Simulation summary

## Si2CGe(11-20) (R3m, #160), 7.1 Å slab
PBE results
average distance from each atom to its closest neighbor: 2.009 angstrom
slab thickness between the outermost nuclei: 6.534 angstrom
shortest interatomic distance: 1.822 angstrom

## RuBiO3 (R3c, #161), P-on-O substitution, 16.7% P doping
LDA results
DOS near E_F (about ±0.4 eV): 0.578 states/eV per atom

## PbMgO2 (P4mm, #99)
rev-vdW-DF2 results
computed energy gap: 1.63 eV

## Zr2CaBaO6 (I-42m, #121)
r2SCAN results
ρ: 5.412 g/cm³
average distance from each atom to its closest neighbor: 2.205 angstrom
mean bond length at the Ba site for 12-fold coordination: 2.939 angstrom
mean bond length at the Ca site for 12-fold coordination: 2.919 angstrom

## Ti6ZrHfN8 (P2/m, #10)
PBEsol results
remark: doubtful: it includes the strain energy of another functional's geometry
E_f: -1.88 eV per atom

## C15 Al2Ca, Sn-on-Al substitution, 1 in every 16 substituted
r2SCAN results
DOS near E_F (about ±0.4 eV): 0.446 states/eV per atom

## Al3AsPSb (C2221, #20)
PBEsol results
remark: doubtful
average ε_∞: 10.20
zero-frequency electronic refractive index (directional average): 3.194

## SrCeO3 (strontium cerium oxide) (P3m1, #156), (11-20) facet, 9.6 Å slab
HSE06 results
ionization potential (IP): 5.06 eV